Calculated properties

When monoclinic Mn₂Se₂S (C2/m) is calculated with DFT (r2SCAN), the volume per atom is 20 Å3/atom.
We ran r2SCAN+U on orthorhombic Pb₂CoTaO₆ (lead cobalt tantalum oxide) (Imm2) and found that its heat of formation is -1.9 eV/atom.
When MnFeScO4 (Imma) is calculated with DFT (r2SCAN), the heat of formation is -2.5 eV/atom.
We ran hybrid DFT (HSE06) on rhombohedral PbMgF₆ (lead magnesium fluoride) (R3̄) and found that its bulk modulus calculated with the HSE06 hybrid functional is 17 GPa, its shear modulus calculated with the HSE06 hybrid functional is 24 GPa and its E (HSE06) is 50 GPa.
When cubic PbI₂ (lead iodide) (Fd3̄m) is calculated with r2SCAN+rVV10, the total magnetic moment per atom is 0.0 μ_B/atom.
We ran DFT-PBE on monoclinic Ba₂P₇Cl (P2₁/m) and found that its heat of formation is -0.9 eV/atom.
We ran DFT (r2SCAN) on face-centered tetragonal In and found that its ρ is 7.25 g cm⁻³, its decomposition energy (negative if stable) is 0 meV/atom, its cohesive energy is 2.40 eV/atom and its D(E_F) is 0.41 per eV per atom. When it is measured, the density is 7.29 g/cm³ (face-centred tetragonal, 293 K, X-ray diffraction) and the cohesive energy is 244 kJ/mol (heat of atomization at 298 K).
When trigonal CrMoCl₆ (chromium molybdenum chloride) (P3̄1m) is calculated with hybrid DFT (HSE06), the computed smallest valence-to-conduction band separation at the same k-point is 3.65 eV and the ρ is 2.36 g cm⁻³.
We ran rev-vdW-DF2 on tetragonal LiBO₂ (I4̄2d) and found that its total magnetic moment per atom is 0.0 μ_B/atom.
When B2 ZrPt is calculated with DFT-PBE, the heat of formation is -0.9 eV/atom. Measurements on ZrPt (Cmcm) find a formation enthalpy of -190 kJ/mol.
When tetragonal CaRu₂Ge₂ (calcium ruthenium germanide) (I4/mmm) is calculated with DFT (r2SCAN), the modulus of elasticity in shear is 56 GPa and the elastic modulus is 144 GPa.
We ran DFT-PBE on tetragonal Li₂NpTe₂ (lithium neptunium telluride) (I4/mmm) and found that its maximum local moment m_max is 4.32 Bohr magnetons, its saturation magnetisation μ_0M_s is 0.49 T, its absolute value of the spin polarization at E_F is 97 % and its energy change from FM to the most stable non-FM ordering is 2 meV per magnetic atom.